{"compound": "corundum (alumina)", "system": "H–N defect pair (H_i–N_O), charge +1, spin 1/2, about C1 symmetry, nucleus: Al with 5 O at 1.82 to 2.01 Å and 1 N at 2.18 Å, 2.18 Å from the atom with the most spin", "method": "HSE06 hybrid DFT", "aluminum-27 nuclear quadrupole coupling eQV_zz/h [MHz]": 4.72, "nuclear quadrupole coupling asymmetry η": 0.62, "Voronoi spin population of the atom [electrons]": 0.005, "net s-electron spin within the atom's projector augmented-wave sphere [electrons]": -0.002, "d-projected spin magnetization within the atom's PAW sphere [electrons]": 0.003}
{"compound": "wurtzite aluminum nitride", "space_group": "P63mc", "system": "substitutional C impurity at the N site (CN), charge +1, spin 1, about C1 symmetry, nucleus: Al with 3 N at 1.84 to 1.87 Å and 1 C at 2.06 Å, 2.06 Å from the atom with the most spin", "method": "HSE06 hybrid DFT", "aluminum-27 nuclear quadrupole coupling eQV_zz/h [MHz]": 11.8, "nuclear quadrupole coupling asymmetry η": 0.34, "Voronoi spin population of the atom [electrons]": 0.061, "net s-electron spin within the atom's projector augmented-wave sphere [electrons]": -0.001, "spin-up minus spin-down p occupation in the atom's PAW sphere [electrons]": 0.025, "d-projected spin magnetization within the atom's PAW sphere [electrons]": 0.017}